1. baddeleyite-type HfO2, lutetium–copper complex (Lu(Hf)–Cu(i)), charge-state-specific ground-state geometry: HSE (remark: the supercell may bias an open shell's anisotropy; not checked against measurements) Fermi level above EV at which the stable charge state changes between +2 and +1, for a hydrostatic volume change of -1.5% 0.856 eV, Fermi level above EV at which the stable charge state changes between +2 and +1, for a hydrostatic volume change of +1.5% 0.882 eV, defect level E(+2/+1) − Ev, (001) biaxial strain of -2% 0.879 eV, defect level E(+2/+1) − Ev, (001) biaxial strain of +2% 0.913 eV, (+2/+1) charge transition level above the VBM at -1% strain under uniaxial stress along [100] 0.863 eV, (+2/+1) charge transition level above the VBM at +1% strain under uniaxial stress along [100] 0.862 eV
2. a single Ir adatom on Al(111) under 3% of biaxial compression: transition-state theory on PBEsol (remark: not checked against measurements; the prefactor is assumed, and may be tenfold off) k_hop per path along the easiest direction (T = 25 °C) 2.5e+09 s⁻¹, k_hop per path along the easiest direction (T = 100 °C) 1.5e+10 s⁻¹, k_hop per path along the easiest direction (T = 250 °C) 1.3e+11 s⁻¹, k_hop per path along the easiest direction (T = 400 °C) 4.4e+11 s⁻¹
3. an O vacancy with added H near the interface of Al2O3 on In-terminated InP(001), 0.1 Å into the amorphous Al2O3 from interface 1, the upper cation-terminated (001) face of InP against Al2O3: HISS (remark: one site in one model; includes a wider rearrangement of the stack; the passivant doesn't stay bonded at the defect; a nearby site is lower; a lower state of another sort isn't counted; not checked against measurements) passivation energy referenced to molecular H2 (negative = exothermic, EF at mid-gap of InP) -1.37 eV
4. elementary step acac* + N2H4* -> Hacac* + NH2NH* on the Ir(100) surface, Hacac: acetylacetone (enol), acac: acetylacetonate: optB88-vdW//rev-vdW-DF2 (remark: the same calculation in rev-vdW-DF2 missed its lab check; the barrier may be too low, as DFT didn't follow the whole path) activation energy Ea (reference: reactants adsorbed separately) 0.74 eV
5. V_Si(H)_4 complex in the near-interface region of HfSiO4 on Si(001), 3.1 Å into the silicon from its upper (001) interface with HfSiO4 (interface 1): r²SCAN (remark: one site in one model; includes a wider rearrangement of the stack; the defect moves or rebonds away from this site; not checked against measurements) binding energy against dissociation into 4 free H atoms (positive = bound), with charge 0 conserved 10.83 eV, Eb relative to 4 isolated H atoms (Eb > 0 if bound), EF at the valence band maximum of Si 10.83 eV, energy to remove 4 H atoms to the free-atom limit, Fermi level at the Si midgap 10.83 eV, energy gained on binding 4 isolated hydrogen atoms, Fermi level at the CBM of Si 10.83 eV
6. aqueous-phase [Au(C2H4NO2)(OH)(H2O)]+, square planar, singlet, ligand bound by 1 amine N and 1 carboxyl O; ligand, in any protonation state: glycinate: ωB97M-V/SMD//B3LYP-D4 with no outer waters orbital energy of the HOMO -10.846 eV, ε_LUMO (orbital may be diffuse) -1.344 eV, solvation free energy (continuum model) -386.6 kJ mol⁻¹, molecular dipole moment referenced to the center of mass 8.80 D
7. the aqueous cleavage of the Si-H bond of SiH(GeH3)(OH)-H (a cluster model of SiGe) by F⁻, 3 further explicit waters, etchant at 1 mol/L, associative path: B3LYP-D4/C-PCM (remark: this method missed its lab check; rough, as its top isn't a saddle) ΔG at 25 °C from the lower to the upper of the two points defining the ωB97M-V barrier 104.9 kJ mol⁻¹
8. amorphous oxide with a metal composition of In:Ga:Zn = 2:2:1, O atom (neighbours Ga at 1.85 Å (which has 4 O), Ga at 1.96 Å (5 O), In at 2.09 Å (6 O)), quenched sample no. 6, free of defects, convolved with a 1 eV broadening function, energies calibrated on the observed peak of ZnO: r2SCAN with a full core hole (remark: not checked against measurements; a learned potential made the glass) O K-edge absorption cross section at the 1st of 4 peaks 1.15 Mb, σ_abs at O K-edge peak 2 of 4 0.86 Mb, absolute height of the 3rd of 4 oxygen K-edge absorption peaks 0.68 Mb, absolute height of the 4th of 4 oxygen K-edge XAS peaks 0.40 Mb
9. zincite (ZnO), sulfur–sulfur complex (SO–SO), charge +1, spin 1/2, about Cs symmetry, nucleus: O with 4 Zn at 1.93 to 1.99 Å, 3.36 Å from the atom with the most spin, mean of 2 alike: r2SCAN on HSE06 geometries (remark: this charge is never the stable one; in a test radical the isotropic part was over 25% off the all-electron value) isotropic part of the ¹⁷O hyperfine tensor -9.67 MHz, ¹⁷O dipolar hyperfine coupling T (A∥ = a_iso + 2T) -7.44 MHz
10. the reaction Ni(Me-amd)2* → Ni(CH3NC(CH3)NCH2)(Me-amd)* + H* on Ni(111), Me-amd: N,N'-dimethylacetamidinate: rev-vdW-DF2 (remark: this method missed its lab check) intrinsic activation energy of the surface step, from the adsorbed reactant 0.60 eV, transition-state energy referenced to the vapor-phase reactant -2.76 eV
11. CoH(PF3)4* → CoH(PF3)3* + PF3* step on a mixed Co/Si-terminated CoSi(100) slab carrying 6.4 co-adsorbed Cl per nm², surface cell area 1.56 nm²: RPBE//rev-vdW-DF2 (remark: the clean surface's value is doubtful) TS energy shift, covered minus clean surface, gas-referenced 0.58 eV
12. amorphous ternary oxide containing gallium and zinc in a mole ratio of 1 to 1, O atom (bonded to 1 Ga and 2 Zn; to 1 Ga and 3 Zn without the defect; 2.58 Å from the defect) at an O vacancy (charge 0; the missing O was bonded to 4 Zn; nearest metals Zn at 1.8 Å, Zn at 1.8 Å, Zn at 1.9 Å, Zn at 3.0 Å and Ga at 3.3 Å): r²SCAN (remark: such values missed their lab check; a learned potential made the glass) ¹⁷O quadrupolar coupling constant C_Q 4.71 MHz, asymmetry parameter of the nuclear quadrupole interaction 0.73
13. interstitial H near the SiO2/Si(110) interface, 0.3 Å into Si from interface 1, 1 Si bonds at q = +1, 1 Si bonds at q = -1: HISS (remark: one site in one model; the same calculation in HSE06 missed its lab check) energy of the +1/-1 charge transition level above the valence-band maximum of silicon 1.20 eV
14. clean rutile TiO2(110), C atom (in C2H6N; bonded to 3 H and N; one of 2 alike) of the adsorbed product of the step Hf(NMe2)4 → Hf(NMe2)3* + NMe2*, surface coverage 0.87 nm⁻²: r2SCAN ΔSCF on r2SCAN+rVV10 geometries (remark: not checked against measurements; the product may have lower forms) core-level shift of C 1s, referenced to C bonded to 3 H and N in isolated Hf(NMe2)4, mean of 8 such atoms 0.31 eV, ground-state (initial-state) contribution to the C 1s binding-energy shift relative to C bonded to 3 H and N in gaseous Hf(NMe2)4, averaged over 8 such atoms 1.67 eV, relaxation part of the C 1s core-level binding-energy shift relative to C with 3 H and N neighbors in isolated gas-phase tetrakis(dimethylamino)hafnium, averaged over 8 such atoms -1.36 eV
15. alpha-Al2O3 (R-3c), Re on Al's site, charge +1, spin 3/2, about C3 symmetry, nucleus: O with 3 Al at 1.88 to 2.07 Å and 1 Re at 2.02 Å, 2.02 Å from the atom with the most spin, mean of 3 alike: r2SCAN on HSE06 geometries (remark: in a test radical the isotropic part was over 25% off the all-electron value) isotropic part of the ¹⁷O hyperfine tensor -4.60 MHz, ¹⁷O dipolar hyperfine coupling T (A∥ = a_iso + 2T) 2.00 MHz
16. ordered AlSb0.125As0.875 (F-43m, cubic), manganese interstitial (Mn(i)), alloy with ordered site occupancies: DD-RSH-CAM nearest-neighbour Mn–As distance, charge state +2 2.55 Å, nearest-neighbour Mn–As distance, charge state +1 2.54 Å
17. amorphous ternary oxide containing gallium and zinc in a mole ratio of 5 to 1, O atom (bonded to 3 Ga at 1.85 to 1.93 Å), melt-quench model no. 7, without defects: HSE06 on r2SCAN geometries (remark: such values missed their lab check; a learned potential made the glass) ¹⁷O quadrupolar coupling constant C_Q 5.12 MHz
18. zinc blende BP, titanium interstitial (Ti(i)), +1 charge state with 3 unpaired e⁻: HSE06 (partly with r2SCAN force constants) + T-matrix (remark: not checked against measurements; leaves out scattering by the defect's spin or reorientation) frequency of the lowest phonon-scattering resonance, sharp or broad, determined from scattering phase shifts 8.5 THz
19. AlN(0001) with 3/4 ML of F (1 ML = one per top-layer Al atom), C atom (bonded to O, and to Al of the surface) of intact adsorbed CO, surface coverage 1.00 nm⁻²: HSE06 ΔSCF on r2SCAN+rVV10 geometries (remark: its lab check passed, but had no case like this; the slab has an unscreened polarization field; the slab's own field lowers the top's lines by roughly 0.55 eV against the substrate's; a bond of the surface opens; less sure, as electrons probably drifted into a level that the hole pulls down) binding energy Eb of the carbon 1s level with respect to the vacuum level of the surface without adsorbates (calibrated to one measured line) 295.88 eV
20. GaAs (F-43m, cubic), C_Ga substitutional defect in the Ga core of a pure-edge Lomer dislocation, Burgers vector 1/2⟨110⟩, line along ⟨110⟩, glide plane (001), core structure: 5/7 ring, one defect per 16.0 Å of line: dielectric-dependent r2SCAN hybrid on r2SCAN geometries (remark: the same calculation in r2SCAN missed its lab check in Si; includes the potential of a charged line, which depends on the cell; the crystal between the cell's cores is strongly sheared) defect–dislocation binding energy for q = +1, positive for attraction 2.24 eV
21. amorphous oxide with a metal composition of In:Ga:Zn = 3:1:1, O atom (bonded to 2 In and 1 Zn; 3.11 Å from the defect) at an O vacancy holding one H (charge -1; as H on metal; the missing O was bonded to 2 In and 1 Ga; nearest metals In at 2.0 Å, Ga at 2.2 Å, In at 2.3 Å, In at 3.4 Å and Ga at 3.6 Å): LAK on r2SCAN geometries (remark: such values missed their lab check; a learned potential made the glass; metals trap two of the electrons, and in HSE06 such forms are almost never as stable as charge +1) ¹⁷O quadrupolar coupling constant C_Q 3.88 MHz
22. amorphous ternary oxide containing indium and gallium in a mole ratio of 1 to 2, Ga atom (with a share of the trapped electrons; neighbours O at 1.87, 1.89, 1.96 and 1.98 Å; nearest metal In at 2.71 Å; 1.7 Å from the defect) at an O vacancy (charge 0; the missing O was bonded to 1 In and 2 Ga; nearest metals Ga at 1.7 Å, In at 1.8 Å, Ga at 2.4 Å, Ga at 3.4 Å and Ga at 3.4 Å): HSE06 ΔSCF on r2SCAN geometries (remark: not checked against measurements; a learned potential made the glass; it may ionize in a larger cell) ΔBE(Ga 2p) relative to the Ga mean in the defect-free film -1.20 eV
23. Si dangling bond with threefold C back-bonding near the nitrided SiO2/4H-SiC interfaces on the polar c-plane faces, 0.7 Å into the 4H-SiC from interface 1, the Si face, (0001), of 4H-SiC against nitrided SiO2, total charge 0, reaction: Si-H → H in one of that atom's back bonds: HISS (remark: one path at one site in one model; the same calculation in HSE06 missed its lab check) Ea,fwd 3.60 eV, barrier height for the reverse reaction 0.20 eV, energy change of the reaction (products minus reactants) 3.40 eV
24. initially bare rutile SnO2(110), after replacing 1.6 O per nm² by S, reaction O(surface) + 1/2 S2(g) → S(surface) + 1/2 O2(g), 1.29 nm² surface cell: RPBE//r2SCAN+rVV10 (remark: not checked against measurements; sensitive to the slab's thickness) integral reaction energy at this coverage, averaged from zero coverage 1.09 eV
25. amorphous oxide with a metal composition of In:Ga:Zn = 10:1:1, O atom (bonded to 3 In; 2.62 Å from the defect) at interstitial H (charge -1; as H on metal; nearest metals In at 1.7 Å, In at 2.0 Å, In at 3.1 Å, In at 3.5 Å and Ga at 3.7 Å): LAK on r2SCAN geometries (remark: such values missed their lab check; a learned potential made the glass; usually not the lowest form at this charge) ¹⁷O quadrupolar coupling constant C_Q 3.04 MHz
26. Y- and Mo-codoped o-HfO2 (Pca2₁), Y at 6.25% and Mo at 3.12% of the cation sublattice, cell and ions relaxed to zero stress, single Hf29Y2MoO64 SQS cell, single-domain state, 1 along the long axis, 3 along P measured from the fluorite phase: r2SCAN+rVV10 (remark: not checked against measurements) elastic constant C44 94 GPa, elastic constant C55 92 GPa, elastic constant C66 132 GPa
27. α-cristobalite SiO2(101) surface with 4.9 single silanol groups per nm², band of the Si-O stretch of O bonded to Hf and Si (mixed with the umbrella of SiH3 bonded to O; antisymmetric Hf-O stretch of O bonded to Hf and Si; the lower in wavenumber of 2 such; one mode per cell) at the reacting site after the step Hf-O-H* + SiH3(NiPr2) → Hf-O-SiH3* + HNiPr2 (earlier: HfCl4 binds at O-H and loses Cl as HCl, then H2O replaces the grafted group's Cl with OH, releasing HCl (three times)), cell area 1.6 nm²: rev-vdW-DF2 (remark: such values missed their lab check in r2SCAN+rVV10; the product may have lower forms) harmonic frequency 1001 cm⁻¹
28. Ni2Si (Pnma, orthorhombic), argon interstitial (Ar(i)), preferred site, Ar(g) reference state: r2SCAN+rVV10 on rescaled r2SCAN geometries (remark: not checked against measurements; the whole cell distorts with the interstitial, so it may depend much on the cell's size; the small cell strains the interstitial, raising its energy) energy of solution ΔE_sol (ZPE not included) 11.17 eV, solution energy including r2SCAN zero-point energy 11.20 eV
29. amorphous oxide with a metal composition of In:Ga:Zn = 2:1:2, Zn atom (bonded to 4 O at 1.91 to 2.00 Å) (the higher in coupling of 2 such), melt-quench model no. 5, without defects: HSE06 on r2SCAN geometries (remark: such values missed their lab check; a learned potential made the glass) ⁶⁷Zn NMR quadrupolar coupling parameter C_Q -19.1 MHz
30. amorphous InGaZnO4 cooled from the melt at 3 K/ps, Zn atom (bonded to 4 O; 3.00 Å from the defect) at interstitial H (charge -1; as H on metal; nearest metals Zn at 1.6 Å, Ga at 1.7 Å, Zn at 3.0 Å, Ga at 3.2 Å and In at 3.3 Å): r²SCAN (remark: not checked against measurements; a learned potential made the glass; usually not the lowest form at this charge; without the cell's charged background, about 0.2 eV higher per unit of positive charge; with the core hole its sign may differ) ΔEB(Zn 1s, initial state) with respect to the pristine-film Zn average -0.08 eV, Zn 1s binding energy shift without final-state effects, relative to the same atom in the absence of the defect -0.16 eV
31. chlorine-doped GeO2 in the rutile (P42/mnm) structure (Cl on 1.04% of O sites, 7.5×10²⁰ Cl atoms per cm³), non-SOC calculation, ordered array of neutral impurities, host at its undoped r2SCAN lattice constants: r²SCAN (remark: not checked against measurements) EF − E_CBM of the pure host at equal electron concentration with a homogeneous compensating background charge 0.897 eV
32. amorphous oxide with a metal composition of In:Ga:Zn = 5:1:6, O atom (bonded to 1 In and 3 Zn; to 1 In and 2 Zn without the defect; 2.89 Å from the defect) at an O vacancy (charge +2; the missing O was bonded to 2 In and 2 Zn; nearest metals Zn at 2.1 Å, In at 2.2 Å, In at 2.3 Å, Zn at 2.4 Å and Zn at 3.2 Å): LAK on r2SCAN geometries (remark: such values missed their lab check; a learned potential made the glass) ¹⁷O quadrupolar coupling constant C_Q -2.75 MHz